First-principles data

Formula  Symmetry  System  Method  Remark  Result
beta-gallium(III) oxide  -  F_O-Be_Ga pair, charge 0, at a 4-fold site of Ga and a 3-fold site of O, Cs symmetry, local vibrational mode: the highest of 2  r2SCAN meta-GGA  -  mode kinetic energy fraction on the defect Be 0.69; fractional contribution to the mode's kinetic energy from the larger contributor of 2 oxygen atoms 1.57 Å from the defect's beryllium 0.13; kinetic energy distribution (KED) fraction for the more weakly contributing of 2 O atoms located 1.57 Å from the defect Be 0.12
(10-10)-oriented β-Si3N4 with 4.5 NH2 and 4.5 NH surface species per nm²  -  band of the scissor of NH2 bonded to Hf and Si (mixed with the scissor of NH2 bonded to Si; one mode per cell) at the reacting site after the step N-H* + HfCl4 → N-HfCl3* + HCl, A_cell = 1.3 nm²  r2SCAN+rVV10  not checked against measurements; the product may have lower forms  absolute IR intensity A per cell (E-field perpendicular to the surface) 21 km/mol
aqueous conversion of [Ta(C2O4)2(OH)2(H2O)]⁻ (pentagonal bipyramidal, singlet, ligand bound by 4 carboxyl O) to [Ta(C2O4)2(OH)2]⁻ (octahedral, singlet, ligand bound by 4 carboxyl O)  -  balanced by liquid water; ligand, in any protonation state: oxalate  r2SCAN-D4/SMD//B3LYP-D4 with no outer waters  not checked against measurements  standard-state Gibbs free energy change (25 °C) -11.2 kJ/mol
transition state of the gas-phase reaction CoCp2 + SiF(OSiH3)3 → CoCpF + Si(OSiH3)3(cyclo[CHCHCHCHCH])  -  quartet path; second reactant: a molecular model of a fluoride; surface modeled: silica  ωB97X-D3(BJ)  -  magnitude of ν_imag 64 cm^-1; sum of Hirshfeld atomic charges Σq over the fragment from reactant 1 0.34 e; spin density summed over the first reactant's atoms 2.95
gas-phase oxidative addition IrCp + HI → IrHCpI  -  -  collision theory for hard spheres 5 Å across  not checked against measurements; no saddle was found, and the real rate may be far lower; needs a change of spin, so may be far slower; may be far slower at low pressure  log₁₀ k∞ at 100 °C (upper limit, singlet PES, k∞ in cm³ molec⁻¹ s⁻¹) -9.6; log₁₀ k∞ at 200 °C (upper limit, singlet PES, k∞ in cm³ molec⁻¹ s⁻¹) -9.6; log₁₀ k∞ at 300 °C (upper limit, singlet PES, k∞ in cm³ molec⁻¹ s⁻¹) -9.5; log₁₀ k∞ at 400 °C (upper limit, singlet PES, k∞ in cm³ molec⁻¹ s⁻¹) -9.5
formation of solid Ru2Si3 via 2 RuH2(PF3)4(g) + 3 SiCl4(g) + 4 H2(g) → Ru2Si3(s) + 8 PF3(g) + 12 HCl(g)  -  -  r2SCAN+rVV10//rev-vdW-DF2  this method missed its lab check, putting depositions too far uphill  electronic reaction energy ΔEr 12.67 eV; Gibbs free energy of reaction at 200 °C and 1 bar partial pressure of each gas 3.92 eV; Gibbs free energy of reaction at 300 °C and 1 bar partial pressure of each gas 2.22 eV; Gibbs free energy of reaction at 400 °C and 1 bar partial pressure of each gas 0.54 eV
H interstitial near the o-HfO2(100)/a-Al2O3 interface  -  1.5 Å into the orthorhombic HfO2 from interface 1, bonded to 1 Hf + 1 O at charge +1, bonded to 2 Hf at charge -1, Fermi level at the VBM of orthorhombic HfO2, against H2 molecules  r2SCAN meta-GGA  one site in one model; the H stays a proton, with its electrons on the stack's own atoms; not checked against measurements  ΔEf, charge state 0 2.48 eV
amorphous InGaO_x (In/Ga = 1/1)  -  Ga atom (bonded to 4 O; 3.66 Å from the defect) at an O vacancy with one H 2.1 Å away (charge -1; as H on metal; the missing O was bonded to 2 In and 1 Ga; the metals nearest to the vacant site are Ga at 1.6 Å, In at 2.0 Å, In at 2.2 Å, In at 3.7 Å and Ga at 3.7 Å)  HSE06 on r2SCAN geometries  such values missed their lab check; a learned potential made the glass; it may ionize in a larger cell; metals trap two of the electrons, and in HSE06 such forms are almost never as stable as charge +1; the sign means little, as η is near 1  ⁷¹Ga C_Q 22.0 MHz
adsorbed CH2CCN → adsorbed CH2CC + adsorbed N on θ-CuAl2(101) with Al/Cu termination  -  -  harmonic transition-state theory on RPBE//rev-vdW-DF2  -  log₁₀ of the forward rate constant kf (s⁻¹) at 200 °C 0.3; log₁₀ of the forward rate constant kf (s⁻¹) at 300 °C 2.4; log₁₀ of the forward rate constant kf (s⁻¹) at 400 °C 3.9
cubic-derived (Fm-3m) HfO2 (111) film with 5 layers of metal ions and vacuum on both sides  -  1 HF adsorbed on each surface per 44 Å² cell  r2SCAN on r2SCAN+rVV10 geometries  not checked against measurements  bulk energy difference ΔE, parent phase minus monoclinic (P21/c) phase 233.2 meV per cation
cubic molybdenum  Im-3m, #229  Fe on Mo's site at the 1/2⟨111⟩ 71° mixed dislocation, b = 1/2⟨111⟩, line direction ⟨111⟩, slip plane (110), defect spacing of 8.1 Å along the line  GGA-PBEsol  -  distance between Fe and its closest neighboring atom at the core 2.37 Å; Loewdin partial charge of the iron atom at the dislocation core 0.34 e; Hirshfeld moment on the Fe atom at the dislocation core 0.87 μB; distance r from the core center, most stable site 1.4 Å; ΔV/V (Voronoi) of its most favorable site in the clean core -3.4 %
cubic silicon  Fd-3m, #227  interstitial Ga at the 90° Shockley partial, Burgers vector 1/6⟨112⟩, line along ⟨110⟩, glide plane (111), core structure: glide set, with the single-period reconstruction, one defect per 15.4 Å of line  HSE06 on r2SCAN geometries  not checked against measurements  most stable charge state at the dislocation core with the Fermi level at mid-gap 0.00 e; stable q (bulk site, EF − EV = Eg/2) 1 e; charge transition level ε(+1/0) at the dislocation core, relative to the bulk VBM 0.53 eV; charge transition level ε(0/-1) at the dislocation core, relative to the bulk VBM 0.74 eV
reaction ScCp2Cl* → Sc(cyclo[CCHCHCHCH])CpCl* + H* on Al/Sc-terminated Al3Sc(111) precovered with 3.4 CH3CH(CH2)CH3 per nm²  -  lateral cell area: 2.03 nm²  r2SCAN+rVV10//rev-vdW-DF2  the same calculation in rev-vdW-DF2 missed its lab check on clean surfaces' barriers  activation barrier relative to the adsorbed reactant 1.65 eV; TS energy vs. gas-phase reactant 1.06 eV
reaction Rh(acac)(cod)* → Rh(cyclo[CH2CH2CHCHCH2CHCHCH])(acac)* + H* on Rh(100)  -  acac: acetylacetonate, cod: 1,5-cyclooctadiene  r2SCAN+rVV10//rev-vdW-DF2  this method puts whole depositions too far uphill  reaction energy E_rxn, non-interacting separate adsorbates -0.38 eV
amorphous In-Ga-Zn oxide (In:Ga:Zn = 1:3:6)  -  Zn atom (bonded to 4 O; 3.48 Å from the defect) at interstitial H (charge +1; as a hydroxyl; nearest metals Zn at 2.3 Å, Zn at 2.4 Å, Zn at 2.5 Å, Ga at 2.8 Å and Zn at 2.8 Å)  r2SCAN meta-GGA  such values missed their lab check; a learned potential made the glass  ⁶⁷Zn NQCC (C_Q) 16.5 MHz; EFG asymmetry parameter η 0.15
amorphous In-Ga-Zn oxide (In:Ga:Zn = 5:1:3)  -  Zn atom (bonded to 5 O; to 4 O without the defect; 3.79 Å from the defect) at an O vacancy holding one H (charge -1; as H on metal; the missing O was bonded to 2 In and 2 Zn; nearest metals In at 1.7 Å, In at 2.0 Å, Zn at 2.3 Å, Zn at 2.9 Å and Ga at 3.6 Å)  r2SCAN meta-GGA  not checked against measurements; a learned potential made the glass; it may ionize in a larger cell; metals trap two of the electrons, and in HSE06 such forms are almost never as stable as charge +1; without the cell's charged background, about 0.2 eV higher per unit of positive charge; with the core hole its sign may differ  Zn 1s BE shift (initial state only) vs. mean Zn BE of the defect-free film -0.15 eV; Zn 1s binding energy shift in the initial-state approximation, relative to the same atom without the defect -0.18 eV